Computed values

With r2SCAN+rVV10, we obtain for the reaction Ru(tmm)(CO)3 → C7H5O3Ru* + H* (by C-H scission; Ru(tmm)(CO)3 = tricarbonyl(trimethylenemethane)ruthenium) at a full inhibitor layer of (dimethylamino)trimethylsilane (bound by SiMe3(NMe2) → SiC5H14N* + ½ H2; 2.0 per nm²) on clean (110) surface of tungsten (slab cell with a surface area of 1.48 nm²) (remark: not checked against measurements) a ΔETS (vs. separated reactants) of 0.50 eV, an activation barrier from the adsorbed state of 0.90 eV, a change in transition-state energy due to the inhibitor (inhibited − uninhibited, most favorable site on each) of 6.28 eV and a reaction energy to the adsorbed products, relative to the separated reactants of -0.34 eV. Calculations on the reaction [C2H3O2]* + Hf(MeCp)2Me2 → Me* + [C2H3O2]Hf(MeCp)2Me (Hf(MeCp)2Me2 = dimethylbis(methylcyclopentadienyl)hafnium) at a full inhibitor layer of acetic acid (bound by AcOH + OH* → C2H3O2* + H2O; 3.4 per nm²), less one molecule per cell, on a-SiO₂ slab with 4.1 surface OH per nm² (slab cell with a surface area of 1.45 nm²) with ωB97M-V//r2SCAN+rVV10 (remark: not checked against measurements; from a constrained structure, not a true saddle; one patch of a glass that a learned potential made; the slab has a lower form) yield a ΔETS (vs. separated reactants) of 0.47 eV and an activation barrier from the adsorbed state of 1.36 eV. With r2SCAN+rVV10, we obtain for the reaction RuO4 → RuO4* (between the inhibitors) at a full inhibitor layer of benzotriazole (bound by benzotriazole → C6H4N3* + ½ H2; 4.7 per nm²) on clean (111) surface of copper (slab cell with a surface area of 1.48 nm²) (remark: not checked against measurements; the inhibitors move aside, over an unknown barrier; the top may be a constrained point on the way into the layer) a ΔETS (vs. separated reactants) of 0.61 eV. With rev-vdW-DF2//r2SCAN+rVV10, we obtain for the reaction HfCl4 → HfCl3* + Cl* on amorphous Al₂O₃ bearing 7.2 fluorine atoms per square nanometer (slab cell with a surface area of 1.11 nm²) (remark: r2SCAN+rVV10 missed its lab check on barriers; an unconfirmed saddle; one patch of a glass that a learned potential made; the slab has a lower form) a ΔETS (vs. separated reactants) of -0.95 eV. Calculations on the reaction GaMe3 → C3H8Ga* + H* (by C-H scission; GaMe3 = trimethylgallium) at a full inhibitor layer of aniline (bound by aniline → C6H6N* + ½ H2; 2.6 per nm²) on bare Mo(110) (1.54 nm² cell) with r2SCAN+rVV10 (remark: not checked against measurements; the inhibitors move aside, over an unknown barrier) yield a ΔETS (vs. separated reactants) of 1.31 eV, an activation barrier from the adsorbed state of 2.02 eV, a change in transition-state energy due to the inhibitor (inhibited − uninhibited, most favorable site on each) of 2.81 eV and a reaction energy to the adsorbed products, relative to the separated reactants of -0.39 eV. With rev-vdW-DF2//r2SCAN+rVV10, we obtain for the reaction MoCl5 → MoCl4* + Cl* at a full inhibitor layer of methanethiol (bound by MeSH → CH3S* + ½ H2; 6.2 per nm²), less one molecule per cell, on clean (100)-oriented TiN surface (slab cell with a surface area of 1.78 nm²) (remark: not checked against measurements; the top may be a constrained point on the way into the layer) a ΔETS (vs. separated reactants) of -0.98 eV and a change in transition-state energy due to the inhibitor (inhibited − uninhibited, most favorable site on each) of 3.85 eV. Calculations on the reaction N-H* + HfCp(NMe2)3 → N-Hf(C5H5)(NMe2)2* + HNMe2 (HfCp(NMe2)3 = (cyclopentadienyl)tris(dimethylamido)hafnium) at a full inhibitor layer of pivalic acid (bound by tBuCOOH + NH2* → C5H9O2* + NH3; 3.4 per nm²), less one molecule per cell, on non-crystalline Si₃N₄ with 4.3 surface NH₂ and 4.3 surface NH per square nanometer (slab cell with a surface area of 1.16 nm²) with ωB97M-V//r2SCAN+rVV10 (remark: not checked against measurements; from a constrained structure, not a true saddle; its edge-sharing tetrahedra may be unusually reactive; one patch of a glass that a learned potential made; the slab has a lower form) yield a ΔETS (vs. separated reactants) of 2.80 eV, an activation barrier from the adsorbed state of 3.72 eV and a change in transition-state energy due to the inhibitor (inhibited − uninhibited, most favorable site on each) of 3.34 eV. Calculations on the reaction O-H* + HfCp2Me2 → O-Hf(C5H5)2Me* + CH4 (HfCp2Me2 = bis(cyclopentadienyl)dimethylhafnium) at a full inhibitor layer of bis(dimethylamino)dimethylsilane (bound by SiMe2(NMe2)2 + H* → SiC4H12N* + C2H7N; 1.7 per nm²), less one molecule per cell, on a-HfO₂ slab with 6.7 surface OH per nm² (slab cell with a surface area of 1.19 nm²) with ωB97M-V//r2SCAN+rVV10 (remark: not checked against measurements; one patch of a glass that a learned potential made) yield a ΔETS (vs. separated reactants) of -0.09 eV, an activation barrier from the adsorbed state of 1.21 eV, a change in transition-state energy due to the inhibitor (inhibited − uninhibited, most favorable site on each) of 0.24 eV, a reaction energy to the adsorbed products, relative to the separated reactants of -2.49 eV and a net reaction energy with reactants and products at infinite separation of -2.22 eV. With rev-vdW-DF2//r2SCAN+rVV10, we obtain for the reaction Ru(EtCp)* + H2 → RuH(EtCp)* + H* (with that H on an atom that held the fragment) on a-TiO₂ (4.1 OH/nm²) after the reaction O-H* + Ru(EtCp)2 → O-Ru(EtCp)* + EtCpH (slab cell with a surface area of 1.46 nm²) (remark: not checked against measurements; one patch of a glass that a learned potential made) a ΔETS (vs. separated reactants) of 0.38 eV and a reaction energy to the adsorbed products, relative to the separated reactants of -0.51 eV. With rev-vdW-DF2//r2SCAN+rVV10, we obtain for the reaction Hf(NMe2)4 → C8H23HfN4* + H* (by C-H scission; Hf(NMe2)4 = tetrakis(dimethylamido)hafnium) at a full inhibitor layer of ethanol (bound by EtOH → C2H5O* + ½ H2; 4.2 per nm²) on clean (111) surface of platinum (slab cell with a surface area of 1.67 nm²) (remark: not checked against measurements; from a constrained structure, not a true saddle; the reference layer relaxed to a lower form) a ΔETS (vs. separated reactants) of -0.50 eV and a change in transition-state energy due to the inhibitor (inhibited − uninhibited, most favorable site on each) of 2.26 eV. Calculations on the reaction AlMe2(OiPr) → AlMe(OiPr)* + Me* (AlMe2(OiPr) = isopropoxodimethylaluminium) on Cu₂O(100) with 5.6 bridging OH per 100 Å² (model for the native oxide on copper) (slab cell with a surface area of 1.43 nm²) with optB88-vdW//r2SCAN+rVV10 (remark: r2SCAN+rVV10 missed its lab check on barriers) yield a ΔETS (vs. separated reactants) of -0.58 eV. Calculations on the reaction Si-N + H2 → Si-H + H-N of one molecule with one Si-N bond in non-crystalline SiCN hydrogenated to 39 at.% H (cell formula Si₃₆N₂₂C₂₈H₅₄) (attack on Si with 2 N and 2 C neighbours at one 1.75 Å bond selected for a low-lying transition state, the departing N having 1 H and 2 Si neighbours at 108° and 115° to the bond) with rev-vdW-DF2 on r2SCAN+rVV10 geometries (remark: barely checked against measurements; the glass is a bond-switching model; probably about 0.2 eV too low, to judge by coupled cluster on molecules; the highest of 2 saddles; the attacked bond doesn't fully break) yield a saddle-point energy (isolated molecule + pristine glass taken as zero) of 1.54 eV and an activation barrier ΔE‡ referenced to the molecule's most stable precursor state at the bond of 1.66 eV. Calculations on the reaction Hf(NMe2)4 → C8H23HfN4* + H* (by C-H scission; Hf(NMe2)4 = tetrakis(dimethylamido)hafnium) at a full inhibitor layer of butanoic acid (bound by nPrCOOH → C4H7O2* + ½ H2; 6.3 per nm²) on clean (0001) surface of ruthenium (slab cell with a surface area of 1.57 nm²) with optB88-vdW//r2SCAN+rVV10 (remark: not checked against measurements; from a constrained structure, not a true saddle; the inhibitors move aside, over an unknown barrier) yield a ΔETS (vs. separated reactants) of 6.91 eV, an activation barrier from the adsorbed state of 7.67 eV and a change in transition-state energy due to the inhibitor (inhibited − uninhibited, most favorable site on each) of 9.64 eV. With r2SCAN+rVV10, we obtain for the reaction [C2H3O2]H* + HfCl4 → [C2H3O2]HfCl3* + HCl at a full inhibitor layer of acetic acid (bound by AcOH + OH* → C2H3O2* + H2O; 3.9 per nm²) on a-Ta₂O₅ slab with 4.7 surface OH per nm² (slab cell with a surface area of 1.27 nm²) (remark: not checked against measurements; an unconfirmed saddle; one patch of a glass that a learned potential made; the slab has a lower form) a ΔETS (vs. separated reactants) of -0.42 eV and an activation barrier from the adsorbed state of 1.36 eV. With rev-vdW-DF2//r2SCAN+rVV10, we obtain for the reaction [C4H10O3P]H* + MoO2Cl2 → [C4H10O3P]MoO2Cl* + HCl at a full inhibitor layer of butylphosphonic acid (bound by BuPO3H2 + OH* → PC4H10O3* + H2O; 4.5 per nm²) on hydroxylated monoclinic ZrO2(-111), with 4.5 bridging OH per nm² (1.33 nm² cell) (remark: not checked against measurements; an unconfirmed saddle; the reference layer relaxed to a lower form) a ΔETS (vs. separated reactants) of 0.49 eV and an activation barrier from the adsorbed state of 0.94 eV. With rev-vdW-DF2//r2SCAN+rVV10, we obtain for the reaction [C4H9S]* + HfCl4 → Cl* + [C4H9S]HfCl3 at a full inhibitor layer of butanethiol (bound by BuSH → C4H9S* + H*; 5.1 per nm²) on bare C54-phase TiSi₂(001) (slab cell with a surface area of 1.57 nm²) (remark: not checked against measurements; a higher saddle may lie on the way; from a constrained structure, not a true saddle; other bonds change too; the slab has a lower form) a ΔETS (vs. separated reactants) of 2.20 eV and an activation barrier from the adsorbed state of 2.56 eV. With optB88-vdW//r2SCAN+rVV10, we obtain for the reaction Hf(NMe2)4 → Hf(NMe2)3* + NMe2* (Hf(NMe2)4 = tetrakis(dimethylamido)hafnium) at a full inhibitor layer of aniline (bound by aniline → C6H6N* + ½ H2; 4.3 per nm²), less one molecule per cell, on clean (110)-oriented NiAl surface (slab cell with a surface area of 0.92 nm²) (remark: not checked against measurements; a structure isn't fully relaxed; a surface atom is drawn up, over an unknown barrier; from a constrained structure, not a true saddle) a ΔETS (vs. separated reactants) of 1.54 eV and a change in transition-state energy due to the inhibitor (inhibited − uninhibited, most favorable site on each) of 3.13 eV. Calculations on the reaction Si-F + HBr → Si-Br + HF of one molecule with one Si-F bond in F-doped silicon oxide (SiOF) with 7 at.% F (amorphous Si₃₆F₈O₆₈ model) (lowest among the bonds of this kind examined) with r2SCAN on r2SCAN+rVV10 geometries (remark: barely checked against measurements; the glass is a bond-switching model; probably about 0.2 eV too low, to judge by coupled cluster on molecules) yield a saddle-point energy (isolated molecule + pristine glass taken as zero) of 1.66 eV.